formula	space group	case	functional	result
triclinic Al$_{6}$Mg$_{5}$O$_{14}$	P-1	-	r2SCAN	bulk modulus 185 GPa
tetragonal O$_{5}$ReY$_{2}$	I4/m	-	r2SCAN	bulk modulus 165 GPa
stannite Ag$_{2}$Se$_{4}$SiZn	I-42m	-	r2SCAN	mean atomic volume 24.1 Å³/atom
orthorhombic AsGeTe	Pnna	temperature: 300	r²SCAN+rVV10	maximum directional lattice thermal conductivity at 300 K from the Boltzmann transport equation with r2SCAN 3.33 W/m·K; isotopically pure average lattice thermal conductivity at 300 K (r2SCAN, BTE) 2.44 W/m·K; fractional four-phonon contribution to the inverse lifetime of heat-carrying phonons at 300 K from Boltzmann transport theory at the r2SCAN level 9.1 %; phonon MFP at 50% of cumulative κ$_{L}$ at 300 K from the Boltzmann transport equation with r2SCAN 41.9 nm; a-axis lattice thermal conductivity at 300 K (r2SCAN, phonon BTE) 3.33 W/m·K; κ$_{lat}$,b (300 K, BTE, r2SCAN) 3.23 W/m·K
rhombohedral CaNi$_{2}$Y$_{2}$	R-3m	-	r2SCAN	ρ$_{calc}$ 4.15 g/cm3; cohesive energy E$_{c}$ 4.16 eV/atom; Fermi-level density of states 0.966 per eV per atom
cubic Ag$_{3}$Se$_{4}$Ta	P-43m	-	r²SCANh	net spin moment 0.00 μB per atom
trigonal CaCdS$_{2}$	P3m1	(11-21) surface	r2SCAN	surface formation energy 0.63 J/m²
tetragonal Al$_{2}$CuNi	P4/mmm	-	PBEsol	ρ$_{calc}$ 5.97 g/cm3; energy above the lowest-energy combination of other phases 17 meV atom⁻¹; Fermi-level density of states 0.23 per eV per atom
tetragonal Ga$_{4}$Si	I4/m	-	r2SCAN	signed spin polarisation of the current (majority +, minority −) 0.00 %; minimum plasma frequency over all directions 10.96 eV; highest Drude plasma frequency along any direction 11.20 eV; resistivity scaling figure of merit ρ$_{0}$ × λ 6.3 10⁻¹⁶ Ω m²; resistivity–mean free path product along the most favorable axis 6.2 10⁻¹⁶ Ω m²; resistivity times electron mean free path along the axis where the product is largest 6.3 10⁻¹⁶ Ω m²
delafossite silver cobalt oxide	R-3m	-	r²SCAN+U	bulk modulus 188 GPa
β-gallium(II) selenide	-	-	r2SCAN	calculated Kane energy E$_{P}$ of the lowest direct interband transition 3.26 eV
chalcopyrite BCuSe$_{2}$	-	temperature: 900, bands: hse06, carriers: electrons, doping: 19	perturbation theory (r²SCAN)	electronic dielectric constant supplied to AMSET 8.8
tetragonal BiLi$_{2}$Rh$_{2}$TlZr$_{2}$	I-42d	-	r2SCAN	net spin moment 0.00 μB per atom
PbGeF6	R-3	(10-10) surface	r2SCAN	surface formation energy 0.29 J/m²
orthorhombic AlNaSn$_{5}$	Cmc2$_{1}$	-	Boltzmann equation in r²SCAN+rVV10	average relative linewidth ⟨Γ/ω⟩ at 300 K from the r2SCAN phonon Boltzmann equation 16.43 %
trigonal O$_{6}$RhTeY	P312	temperature: 300	Boltzmann equation in PET-MAD, on a structure that the potential relaxed and DFT didn't	average lattice thermal conductivity at 300 K from the Boltzmann transport equation with a machine-learned potential 13.22 W/m·K; phonon thermal conductivity in the direction of highest conductivity at 300 K from Boltzmann transport calculations with an ML potential 14.95 W/m·K; MLIP-BTE phonon thermal conductivity at 300 K, minimised over all directions 9.77 W/m·K; κ$_{L}$ anisotropy (max/min) at 300 K from the phonon BTE with an ML potential 1.53; directionally averaged lattice thermal conductivity κ$_{L}$ of the isotopically pure crystal at 300 K from the phonon BTE with an ML potential 13.34 W/m·K; mean relative phonon linewidth at 300 K (BTE, machine-learning potential) 0.75 %